Within PBE0-D3(BJ) on r2SCAN+rVV10 geometries, the reaction Al-N + H2O → Al-OH + H-N of one molecule with one Al-N bond in amorphous Al3O3N (at one 1.78 Å bond picked as typical, with the attacked Al bonded to 2 O and 2 N, and the leaving N to 4 Al at angles of 94°, 110° and 116° to the bond) (remark: a learned potential made the glass; the attacked bond doesn't fully break; a higher saddle may lie on the way) is found to have a computed Eg(Γ) at the transition state of 5.49 eV. Within r2SCAN+rVV10, the reaction Si-C + CH3OH → Si-OCH3 + H-C of one molecule with one Si-C bond in hydrogenated amorphous silicon carbon nitride (SiCN:H) with 39 at.% H (model composition Si36N22C28H54) (one bond selected for low ETS, r = 1.92 Å, θ(Si–C–X) = 93°/102°/146°, nearest neighbors of attacked Si: 2 N and 2 C, of leaving C: 1 H and 3 Si) (remark: the glass is a bond-switching model) is found to have a computed E_LUMO − E_HOMO at Γ for the starting cell without the molecule of 3.94 eV, a computed Γ-point band gap of the supercell in the pre-reaction complex of 3.99 eV, a computed Eg(Γ) at the transition state of 3.96 eV and a computed Eg (supercell, Γ, product state) of 3.99 eV. Within r2SCAN+rVV10, the reaction Si-C + H2 → Si-H + H-C of one molecule with one Si-C bond in organosilicate glass (SiCOH) with 25% of its bridges as Si-CH2-Si (Si32C16O48H32 model) (one typical bond, r = 1.86 Å, θ(Si–C–X) = 107°/110°/115°, nearest neighbors of attacked Si: 2 O and 2 C, of leaving C: 2 H and 2 Si) (remark: the glass is a bond-switching model) is found to have a computed E_LUMO − E_HOMO at Γ for the starting cell without the molecule of 5.43 eV, a computed Γ-point band gap of the supercell in the pre-reaction complex of 5.50 eV, a computed Eg(Γ) at the transition state of 4.54 eV and a computed Eg (supercell, Γ, product state) of 5.48 eV. Within r2SCAN+rVV10, the reaction Si-H + NH3 → Si-NH2 + H2 of one molecule with one Si-H bond in Si40C44H60 model of a-SiC:H at 42 at% H (at one 1.5 Å Si–H bond selected for a low transition-state energy, attacked Si coordinated by 1 H and 3 C, leaving H by 1 Si) (remark: the glass is a bond-switching model) is found to have a computed E_LUMO − E_HOMO at Γ for the starting cell without the molecule of 2.92 eV, a computed Γ-point band gap of the supercell in the pre-reaction complex of 2.95 eV, a computed Eg(Γ) at the transition state of 2.71 eV and a computed Eg (supercell, Γ, product state) of 2.94 eV. Within PBE0-D3(BJ) on r2SCAN+rVV10 geometries, the reaction Si-N + HF → Si-F + H-N of one molecule with one Si-N bond in hydrogenated amorphous silicon carbonitride (SiCN:H) with 21% H (modelled as Si46N32C26H28) (at one 1.81 Å bond picked for a low transition state, with the attacked Si bonded to 2 N and 2 C, and the leaving N to 3 Si at angles of 95° and 130° to the bond) (remark: the glass is a bond-switching model; this glass's gap and easiest reactions may be those of defects; the highest of 2 saddles) is found to have a computed Eg(Γ) at the transition state of 4.66 eV. Within r2SCAN+rVV10, the reaction Si-O + H2O → Si-OH + H-O of one molecule with one Si-O bond in organosilicate glass (SiCOH) with CH3/Si = 1/3 (Si30C10O55H30 model) (at one 1.63 Å bond selected for a low product energy, attacked Si coordinated by 3 O and 1 C, leaving O by 2 Si, Si–O–Si angle 151°) (remark: the glass is a bond-switching model) is found to have a computed E_LUMO − E_HOMO at Γ for the starting cell without the molecule of 6.20 eV, a computed Γ-point band gap of the supercell in the pre-reaction complex of 5.71 eV, a computed Eg(Γ) at the transition state of 5.61 eV and a computed Eg (supercell, Γ, product state) of 6.03 eV. Within PBE0-D3(BJ) on r2SCAN+rVV10 geometries, the reaction Si-C + H2O → Si-OH + H-C of one molecule with one Si-C bond in SiCO glass without hydrogen (carbon content 9 at.%, represented by Si42C10O64) (at one 1.98 Å bond picked for a low product, with the attacked Si bonded to 3 O and 1 C, and the leaving C to 4 Si at angles of 108°, 108° and 120° to the bond) (remark: the glass is a bond-switching model) is found to have a computed E_LUMO − E_HOMO at Γ for the starting cell without the molecule of 6.71 eV, a computed Γ-point band gap of the supercell in the pre-reaction complex of 6.83 eV and a computed Eg (supercell, Γ, product state) of 6.93 eV. The reaction Si-CH3 + NH3 → Si-NH2 + CH4 of one molecule with one Si-CH3 bond in organosilicate glass (SiCOH) with two methyl groups to three Si (modelled as Si27C18O45H54) (at one 1.83 Å bond picked for a low product, with the attacked Si bonded to 3 O and 1 C, and the leaving C to 3 H and 1 Si at angles of 110°, 111° and 113° to the bond) was studied in PBE0-D3(BJ) on r2SCAN+rVV10 geometries (remark: the glass is a bond-switching model), where its computed E_LUMO − E_HOMO at Γ for the starting cell without the molecule equals 7.88 eV, its computed Γ-point band gap of the supercell in the pre-reaction complex equals 7.03 eV, its computed Eg(Γ) at the transition state equals 6.05 eV and its computed Eg (supercell, Γ, product state) equals 6.82 eV. The reaction Si-O + HF → Si-F + H-O of one molecule with one Si-O bond in Hf2Si2O5N2 (amorphous) (at one representative 1.68 Å bond, attacked Si coordinated to 2 O and 2 N, leaving O coordinated to 1 Si and 2 Hf at 92° and 127° to that bond) was studied in PBE0-D3(BJ) on r2SCAN+rVV10 geometries (remark: a learned potential made the glass; the highest of 2 saddles; the attacked bond doesn't fully break; a higher saddle may lie on the way), where its computed Eg(Γ) at the transition state equals 4.97 eV. The reaction Si-N + H2 → Si-H + H-N of one molecule with one Si-N bond in amorphous SiBCN (hydrogen content 8 at.%, cell composition Si28B24N54C8H10) (one representative bond of length 1.74 Å between the attacked Si (bound to 4 N) and the departing N (bound to 1 B and 2 Si, at 116° and 121° to the bond)) was studied in PBE0-D3(BJ) on r2SCAN+rVV10 geometries (remark: the glass is a bond-switching model; this glass's gap and easiest reactions may be those of defects), where its computed E_LUMO − E_HOMO at Γ for the starting cell without the molecule equals 4.30 eV and its computed Γ-point band gap of the supercell in the pre-reaction complex equals 4.24 eV. The reaction Al-O + HF → Al-F + H-O of one molecule with one Al-O bond in amorphous HfAl2O5 (at one 1.8 Å bond picked for a low transition state, with the attacked Al bonded to 4 O, and the leaving O to 3 Al at angles of 120° and 131° to the bond) was studied in PBE0-D3(BJ) on r2SCAN+rVV10 geometries (remark: a learned potential made the glass), where its computed E_LUMO − E_HOMO at Γ for the starting cell without the molecule equals 6.58 eV. The reaction Si-O + NH3 → Si-NH2 + H-O of one molecule with one Si-O bond in Al2SiO5 (amorphous) (for cleavage of one typical 1.61 Å bond between the Si under attack (bound to 4 O) and the departing O (bound to 1 Si and 1 Al, bond angle 150°)) was studied in r2SCAN+rVV10 (remark: a learned potential made the glass; the attacked bond doesn't fully break), where its computed Eg (supercell, Γ, product state) equals 4.48 eV. The reaction Al-O + NH3 → Al-NH2 + H-O of one molecule with one Al-O bond in Al2O3 (amorphous) (local geometry of one bond selected for a low transition state: length 1.88 Å, Al–O–Al angles involving it 94° and 131°, 5 O nearest neighbours at the attacked Al, 3 Al at the leaving O) was studied in r2SCAN+rVV10 (remark: a learned potential made the glass), where its computed E_LUMO − E_HOMO at Γ for the starting cell without the molecule equals 4.31 eV and its computed Γ-point band gap of the supercell in the pre-reaction complex equals 4.27 eV. Within PBE0-D3(BJ) on r2SCAN+rVV10 geometries, the reaction Si-N + H2 → Si-H + H-N of one molecule with one Si-N bond in amorphous Si3N4 (at one 1.74 Å bond picked as typical, with the attacked Si bonded to 4 N, and the leaving N to 3 Si at angles of 109° and 130° to the bond) (remark: a learned potential made the glass) is found to have a computed E_LUMO − E_HOMO at Γ for the starting cell without the molecule of 4.89 eV and a computed Γ-point band gap of the supercell in the pre-reaction complex of 4.91 eV. Within PBE0-D3(BJ) on r2SCAN+rVV10 geometries, the reaction Ta-N + H2O → Ta-OH + H-N of one molecule with one Ta-N bond in Ta3N5 (amorphous) (local geometry of one bond selected for a low transition state: length 2.06 Å, Ta–N–Ta angles involving it 103° and 119°, 6 N nearest neighbours at the attacked Ta, 3 Ta at the leaving N) (remark: a learned potential made the glass) is found to have a computed E_LUMO − E_HOMO at Γ for the starting cell without the molecule of 3.05 eV and a computed Γ-point band gap of the supercell in the pre-reaction complex of 3.01 eV. The reaction Si-O + H2O → Si-OH + H-O of one molecule with one Si-O bond in SiO2 (amorphous) (one site chosen for a low-lying TS, d(Si–O) = 1.63 Å, ∠Si–O–Si = 117°, 4 O on the attacked Si, 2 Si on the leaving O) was studied in PBE0-D3(BJ) on r2SCAN+rVV10 geometries (remark: a learned potential made the glass; the attacked bond doesn't fully break), where its computed Eg(Γ) at the transition state equals 8.02 eV and its computed Eg (supercell, Γ, product state) equals 7.85 eV. The reaction Sc-O + H2O → Sc-OH + H-O of one molecule with one Sc-O bond in amorphous Sc2O3 (at one 2.02 Å bond picked for a low transition state, with the attacked Sc bonded to 6 O, and the leaving O to 3 Sc at angles of 98° and 123° to the bond) was studied in r2SCAN+rVV10 (remark: a learned potential made the glass), where its computed E_LUMO − E_HOMO at Γ for the starting cell without the molecule equals 4.40 eV and its computed Γ-point band gap of the supercell in the pre-reaction complex equals 4.29 eV. Within PBE0-D3(BJ) on r2SCAN+rVV10 geometries, the reaction Zr-O + HCl → Zr-Cl + H-O of one molecule with one Zr-O bond in ZrO2 (amorphous) (attack at the Zr of one ZrO7 unit, 2.18 Å bond taken as typical, leaving O shared by 3 Zr at 102° and 103° to this bond) (remark: a learned potential made the glass) is found to have a computed E_LUMO − E_HOMO at Γ for the starting cell without the molecule of 5.95 eV. The reaction Si-O + H2O → Si-OH + H-O of one molecule with one Si-O bond in MgSiO3 (amorphous) (one typical bond, r = 1.62 Å, θ(Si–O–Si) = 122°, nearest neighbors of attacked Si: 4 O, of leaving O: 2 Si) was studied in PBE0-D3(BJ) on r2SCAN+rVV10 geometries (remark: a learned potential made the glass; the highest of 2 saddles; the attacked bond doesn't fully break), where its computed Eg(Γ) at the transition state equals 6.23 eV. Within PBE0-D3(BJ) on r2SCAN+rVV10 geometries, the reaction Si-Si + H2O → Si-OH + H-Si of one molecule with one Si-Si bond in amorphous Si40O70 cell representing SiOₓ at x = 1.75 (at one 2.35 Å bond picked for a low product and as typical, with the attacked Si bonded to 3 O and 1 Si, and the leaving Si to 3 O and 1 Si at angles of 102°, 103° and 132° to the bond) (remark: the glass is a bond-switching model) is found to have a computed E_LUMO − E_HOMO at Γ for the starting cell without the molecule of 6.37 eV, a computed Γ-point band gap of the supercell in the pre-reaction complex of 6.37 eV, a computed Eg(Γ) at the transition state of 6.42 eV and a computed Eg (supercell, Γ, product state) of 6.44 eV. Within PBE0-D3(BJ) on r2SCAN+rVV10 geometries, the reaction Si-O + NH3 → Si-NH2 + H-O of one molecule with one Si-O bond in OSG network (SiCOH) of composition Si22C22O33H66 with as many CH3 groups as silicon atoms (one representative site, d(Si–O) = 1.63 Å, ∠Si–O–Si = 148°, attacked Si bound to 3 O + 1 C, leaving O to 2 Si) (remark: the glass is a bond-switching model) is found to have a computed E_LUMO − E_HOMO at Γ for the starting cell without the molecule of 7.66 eV, a computed Γ-point band gap of the supercell in the pre-reaction complex of 7.06 eV, a computed Eg(Γ) at the transition state of 6.83 eV and a computed Eg (supercell, Γ, product state) of 7.49 eV. Within PBE0-D3(BJ) on r2SCAN+rVV10 geometries, the reaction La-O + NH3 → La-NH2 + H-O of one molecule with one La-O bond in LaAlO3 (amorphous) (one site picked for a low TS, d(La–O) = 2.79 Å, CN(attacked La) = 6 O, CN(leaving O) = 4 La, ∠La–O–La = 87°, 127°, 130° to the bond) (remark: a learned potential made the glass) is found to have a computed E_LUMO − E_HOMO at Γ for the starting cell without the molecule of 6.04 eV and a computed Γ-point band gap of the supercell in the pre-reaction complex of 6.07 eV. The reaction P-O + HF → P-F + H-O of one molecule with one P-O bond in BPSG with an atomic ratio B:P:Si = 3:2:14 (modeled as Si28B6P4O75) (one reaction site chosen for a low transition state: 1.56 Å bond, attacked P 4-fold coordinated by O, leaving O linked to 1 P and 1 Si at 147° from the bond) was studied in PBE0-D3(BJ) on r2SCAN+rVV10 geometries (remark: the glass is a bond-switching model; the highest of 3 saddles; the H passes by way of another atom; a higher saddle may lie on the way), where its computed Eg(Γ) at the transition state equals 7.63 eV. Within PBE0-D3(BJ) on r2SCAN+rVV10 geometries, the reaction Si-O + HF → Si-F + H-O of one molecule with one Si-O bond in amorphous fluorinated silicon oxide (SiOF) with 7 at.% fluorine (simulation cell Si36F8O68) (one site chosen for a low-lying TS, d(Si–O) = 1.63 Å, ∠Si–O–Si = 132°, 4 O on the attacked Si, 2 Si on the leaving O) (remark: the glass is a bond-switching model; the highest of 2 saddles) is found to have a computed Eg(Γ) at the transition state of 8.37 eV.